Simulation summary

r²SCAN predicts that a substitutional Si impurity at the Ga site neighboring a substitutional Zn impurity at the Ga site (Si_Ga–Zn_Ga) in beta-Ga₂O₃ (charge 0, at a 4-fold site of Ga, C1 symmetry, atom: the defect's Si, with 4 O as neighbours) has an on-site force constant (stiffest axis, with all other atoms held) of 46.4 eV/Å², an on-site force constant (middle axis, with all other atoms held) of 40.4 eV/Å² and an on-site force constant (softest axis, with all other atoms held) of 37.0 eV/Å².
r²SCAN predicts that a substitutional Be impurity at the B site neighboring a substitutional C impurity at the B site (Be_B–C_B) in BN (F4̄3m, cubic) (charge 0, Cs symmetry, atom: the defect's C, with 4 N as neighbours) has an on-site force constant (stiffest axis, with all other atoms held) of 43.2 eV/Å², an on-site force constant (middle axis, with all other atoms held) of 38.8 eV/Å² and an on-site force constant (softest axis, with all other atoms held) of 37.4 eV/Å².
r²SCAN gives a substitutional Mg impurity at the Si site neighboring a substitutional Ti impurity at the Si site (Mg_Si–Ti_Si) in 4H-SiC (4H polytype, charge -2, C1 symmetry, atom: the defect's Mg, with 4 C as neighbours) an on-site force constant (stiffest axis, with all other atoms held) of 14.9 eV/Å², an on-site force constant (middle axis, with all other atoms held) of 14.3 eV/Å² and an on-site force constant (softest axis, with all other atoms held) of 13.2 eV/Å².
r²SCAN predicts that a substitutional C impurity at the O site neighboring a substitutional Si impurity at the Hf site (C_O–Si_Hf) in ferroelectric orthorhombic HfO₂ (charge +2, at a 4-fold site of O, C1 symmetry, atom: the defect's Si, with 3 O and 1 C as neighbours) (remark: the structure may be metastable in r2SCAN) has an on-site force constant (stiffest axis, with all other atoms held) of 44.6 eV/Å², an on-site force constant (middle axis, with all other atoms held) of 33.7 eV/Å² and an on-site force constant (softest axis, with all other atoms held) of 27.4 eV/Å².
r²SCAN predicts that a substitutional B impurity at the Mg site neighboring a substitutional Li impurity at the Mg site (B_Mg–Li_Mg) in periclase (MgO) (charge 0, Cs symmetry, atom: the defect's B, with 3 O, 2 Mg and 1 Li as neighbours) has an on-site force constant (stiffest axis, with all other atoms held) of 45.5 eV/Å², an on-site force constant (middle axis, with all other atoms held) of 36.6 eV/Å² and an on-site force constant (softest axis, with all other atoms held) of 16.5 eV/Å².
r²SCAN gives a substitutional F impurity at the O site neighboring the H interstitial (F_O–Hᵢ) in quartz-type GeO₂ (charge 0, C1 symmetry, atom: the defect's H, with 1 Ge as neighbours) an on-site force constant (stiffest axis, with all other atoms held) of 20.1 eV/Å², an on-site force constant (middle axis, with all other atoms held) of 3.26 eV/Å², an on-site force constant (softest axis, with all other atoms held) of 1.55 eV/Å² and a harmonic zero-point energy with H less that with D of 70 meV.
r²SCAN gives Ge on Y's site next to N on O's site in cubic Y2O3 (Ia-3) (charge +3, C1 symmetry, atom: the defect's N, with 1 O, 1 Ge and 1 Y as neighbours) an on-site force constant (stiffest axis, with all other atoms held) of 33.1 eV/Å², an on-site force constant (middle axis, with all other atoms held) of 17.4 eV/Å² and an on-site force constant (softest axis, with all other atoms held) of 2.39 eV/Å².